Calculated properties

| crystal | space group | system | functional | remark | E_surf [J/m²] |
|---|---|---|---|---|---|
| MgAl2S4 | Pnma | (121) surface | r²SCAN+rVV10 | - | 0.76 |
| CaLa2Bi2 | No. 127 | (201) facet | r²SCAN+rVV10 | - | 0.90 |
| Ba2AgTe4 | No. 115 | (112) facet | DFT-r2SCAN | - | 0.38 |
| BaZnB2O5 | No. 5 | (001) facet | DFT-r2SCAN | - | 0.56 |
| PrPt2In6Sn | No. 139 | (105) facet | RPBE | - | 0.55 |
| K6MgO4 | No. 186 | (21-30) facet | r²SCAN+rVV10 | - | 0.46 |
| tungsten hexaazide | No. 147 | (12-30) facet | r²SCAN+rVV10 | perhaps lowered by a distortion | 0.12 |
| Zr2NiP | No. 11 | (100) facet, no spin | DFT-r2SCAN | - | 2.02 |
| HgCd2Te2Se | No. 36 | (110) facet | r²SCAN+rVV10 | - | 0.29 |
| Hf2Zr2O | No. 123 | (100) facet | r²SCAN+rVV10 | - | 1.89 |
| Sr3Bi4 | No. 63 | (112) facet | DFT-r2SCAN | - | 0.40 |
| Ag6SiO4(SO4) | No. 141 | (213) facet | DFT-r2SCAN | - | 0.62 |
| Zr2TcCo | No. 225 | (110) facet | DFT-r2SCAN | - | 2.24 |
| MgHgSe2 | No. 122 | (102) facet | r²SCAN+rVV10 | - | 0.46 |
| indium vanadate | No. 141 | (110) facet | DFT-r2SCAN | - | 0.82 |
| TaNiSi | No. 62 | (013) facet, no spin | DFT-r2SCAN | - | 2.66 |
| Mg2AgAl | No. 63 | (221) facet | DFT-r2SCAN | - | 0.92 |
| Mg3Rh2Al | No. 227 | (100) facet | DFT-r2SCAN | - | 1.54 |
| YRu2O6 | P-31m | (10-12) surface | DFT-r2SCAN | - | 1.31 |
| ThNi5 | No. 191 | (21-31) facet | DFT-r2SCAN | - | 2.16 |
| Zr5SiSb3 | P63/mcm | (10-10) surface | r²SCAN+rVV10 | - | 1.43 |
| SnTe3 | P4/mmm | (102) surface | r²SCAN+rVV10 | perhaps lowered by a distortion | 0.30 |
| La2Ni4SnSb3 | No. 115 | (113) facet, no spin | DFT-r2SCAN | - | 1.06 |
| Hf2NbSi2 | No. 127 | (210) facet | DFT-r2SCAN | - | 2.59 |
| Ta4W3 | No. 139 | (110) facet | DFT-r2SCAN | - | 2.96 |
| Gd3Pt4Zn4 | No. 71 | (001) facet | DFT-r2SCAN | - | 1.19 |
| CaRu2O6 | No. 162 | (10-11) facet | DFT-r2SCAN | - | 0.93 |
| La16NiSi11 | P-4 | (201) surface, no spin | DFT-r2SCAN | perhaps lowered by a distortion | 0.94 |
| KGdCuO3 | P21/m | (001) surface | r²SCAN+U+rVV10 | - | 0.53 |
| CrSe7F48 | R-3 | (2-1-13) surface, no spin | r²SCAN+rVV10 | - | 0.12 |
| Sc6Co5 | Immm | (010) surface | DFT-r2SCAN | - | 1.57 |
| AcAl12 | No. 139 | (101) facet | DFT-r2SCAN | - | 0.95 |